DFT results

the trigonal Ta2C (0001)/columbite CaNb2O6 (010) interface was studied in r²SCAN+rVV10 with HSE06 band edges (remark: this method failed a lab check: a barrier's change between two metals on one substrate), where its n-type barrier height equals 1.03 eV and its p-type barrier height equals 4.25 eV. Within r²SCAN+rVV10 with HSE06 band edges, the fcc Ag (110)/anti-Ruddlesden-Popper Ca4P2O (110) interface, coincidence cell 3 (remark: this method failed a lab check: a barrier's change between two metals on one substrate) is found to have an n-type barrier height of 1.06 eV and a p-type barrier height of 0.978 eV. Within r²SCAN+rVV10 with HSE06 band edges, the δ-NbN (100)/anti-bixbyite Mg3P2 (100) interface (remark: this method failed a lab check: a barrier's change between two metals on one substrate) is found to have an n-type barrier height of 0.629 eV and a p-type barrier height of 1.60 eV. Within r²SCAN+rVV10 with HSE06 band edges, monolayer SnSe2/Ag (111) (remark: this method failed a lab check: a barrier's change between two contacts, against spectra) is found to have an n-type barrier height of -0.0115 eV and a p-type barrier height of 1.45 eV. the delafossite PtCoO2 (01-12)/orthorhombic PbZrO3 (001) interface was studied in r²SCAN+rVV10 with HSE06 band edges (remark: this method failed a lab check: a barrier's change between two metals on one substrate), where its n-type barrier height equals 1.62 eV and its p-type barrier height equals 1.91 eV. the rhombohedral Y2C (10-14)/tetragonal CdSnAs2 (110) interface was studied in r²SCAN+rVV10 with HSE06 band edges (remark: this method failed a lab check: a barrier's change between two metals on one substrate), where its n-type barrier height equals -0.392 eV and its p-type barrier height equals 0.584 eV. monolayer WSe2/Cd (0001) was studied in r²SCAN+rVV10 with HSE06 band edges (remark: this method failed a lab check: a barrier's change between two contacts, against spectra), where its n-type barrier height equals 0.477 eV and its p-type barrier height equals 1.27 eV. the orthorhombic AuSn4 (010)/rock-salt CdO (100) interface was studied in r²SCAN+rVV10 with HSE06 band edges (remark: this method failed a lab check: a barrier's change between two metals on one substrate), where its n-type barrier height equals -1.13 eV and its p-type barrier height equals 2.01 eV. monolayer SnSe/Ti (10-10) was studied in r²SCAN+rVV10 with HSE06 band edges (remark: the sheet didn't stay whole; this method failed a lab check: a barrier's change between two contacts, against spectra), where its n-type barrier height equals 0.511 eV and its p-type barrier height equals 1.03 eV. Within r²SCAN with hybrid band edges, amorphous AlBO3 on GaN (remark: a learned potential made the glass; this method failed a lab check: barrier for electrons) is found to have a conduction band offset (AlBO3 relative to GaN) of 3.59 eV. the IrO2/Ge (001) contact was studied in r²SCAN with HSE06 band edges (remark: this method failed a lab check: a barrier's change between two nitrides or other such compounds on Si or Ge), where its n-type barrier height equals 0.759 eV and its p-type barrier height equals -0.107 eV. Within r²SCAN+rVV10 with HSE06 band edges, Pm-3m LaZn(100) on Pnma NdScO3(101) (remark: this method failed a lab check: a barrier's change between two metals on one substrate; 4f levels left out) is found to have an n-type barrier height of 1.42 eV and a p-type barrier height of 4.70 eV. Within r²SCAN+rVV10 with HSE06 band edges, the orthorhombic NiGe (101)/cubic K2O (111) interface (remark: this method failed a lab check: a barrier's change between two metals on one substrate) is found to have an n-type barrier height of 2.56 eV and a p-type barrier height of 0.659 eV. the hexagonal Cr2AlC (0001)/stannite Cu2CdGeTe4 (110) interface was studied in r²SCAN+rVV10 with HSE06 band edges (remark: this method failed a lab check: a barrier's change between two metals on one substrate), where its n-type barrier height equals 0.101 eV and its p-type barrier height equals 0.424 eV. Within r²SCAN+rVV10 with HSE06 band edges, the hexagonal Yb3Si5 (10-10)/orthorhombic LaAsTe (101) interface (remark: this method failed a lab check: a barrier's change between two metals on one substrate) is found to have an n-type barrier height of 0.118 eV and a p-type barrier height of 0.337 eV. the TiGe2/InGaAs2 (001) contact was studied in r²SCAN with HSE06 band edges (remark: this method failed a lab check: a barrier's change between two contacts on one III–V crystal; this method failed a lab check: a barrier's change between two nitrides or other such compounds on Si or Ge), where its n-type barrier height equals -0.170 eV and its p-type barrier height equals 0.689 eV.